First-principles data

* 4H-SiC, C self-interstitial, 4H polytype, -2 charge state, C site with 4 Si neighbors at 1.89 Å: r2SCAN meta-GGA (remark: such values missed their lab check; the frozen core may make Si's shifts 10 to 20% too large) initial-state Si 2p core-level binding energy shift relative to the pristine crystal for an atom 1.7 Å from the defect center -1.92 eV, initial-state Si 2p core-level binding energy shift relative to the pristine crystal for an atom 1.9 Å from the defect center -1.07 eV, initial-state Si 2p core-level binding energy shift relative to the pristine crystal for an atom 2.0 Å from the defect center -1.00 eV, initial-state Si 2p core-level binding energy shift relative to the pristine crystal for an atom 2.2 Å from the defect center -1.01 eV, initial-state Si 2p core-level binding energy shift relative to the pristine crystal for an atom 2.9 Å from the defect center -1.12 eV, initial-state Si 2p core-level binding energy shift relative to the pristine crystal for an atom 3.2 Å from the defect center -0.60 eV
* diamond cubic Si, substitutional Pt atom neighboring a substitutional In atom, defect charge of +1: r2SCAN meta-GGA (remark: such values missed their lab check; one k-point can split like atoms by about 0.3 eV; the frozen core may make Si's shifts 10 to 20% too large) initial-state Si 2p core-level binding energy shift relative to the pristine crystal, averaged over 2 atoms at 3.0 Å from the defect center (lower value of 2 inequivalent site types at that distance) 0.56 eV, initial-state Si 2p core-level binding energy shift relative to the pristine crystal for an atom 3.0 Å from the defect center (higher value of 2 inequivalent site types at that distance) 0.64 eV, ΔE$_{B}$(Si 2p) relative to the perfect crystal (initial state, mean of 3 atoms 3.2 Å from the defect centre) 0.03 eV, ΔE$_{B}$(Si 2p) relative to the perfect crystal (initial state, mean of 5 atoms 4.0 Å from the defect centre) 0.30 eV, ΔE$_{B}$(Si 2p) relative to the perfect crystal (initial state, mean of 3 atoms 4.8 Å from the defect centre) 0.27 eV, ΔE$_{B}$(Si 2p) relative to the perfect crystal (initial state, mean of 3 atoms 4.9 Å from the defect centre) 0.22 eV
* alpha-quartz SiO2 (space group P3221), Mg on Si's site next to interstitial K, charge -1: r2SCAN meta-GGA (remark: such values missed their lab check) initial-state Si 2p core-level binding energy shift relative to the pristine crystal for an atom 3.1 Å from the defect center -1.66 eV, initial-state O 1s core-level binding energy shift relative to the pristine crystal for an atom 3.2 Å from the defect center -3.21 eV, initial-state O 1s core-level binding energy shift relative to the pristine crystal for an atom 3.3 Å from the defect center -0.71 eV, initial-state O 1s core-level binding energy shift relative to the pristine crystal for an atom 3.4 Å from the defect center -0.79 eV, initial-state O 1s core-level binding energy shift relative to the pristine crystal for an atom 3.5 Å from the defect center -0.37 eV, O 1s binding energy shift from the defect-free crystal in the initial-state approximation, for one atom 3.8 Å from the defect centre (lower value of 2 site types at this distance) -1.05 eV